Computed values

At the r2SCAN+rVV10 level, monoclinic ErN3O9 [P21/c, #14] (remark: 4f levels left out) shows a hydrostatic pressure coefficient of the energy gap of 4.2 meV/GPa, a calculated band-gap deformation potential dE_g/d ln V of -0.11 eV, a calculated direct-gap volume deformation potential aV of -0.11 eV and a B of 26.4 GPa.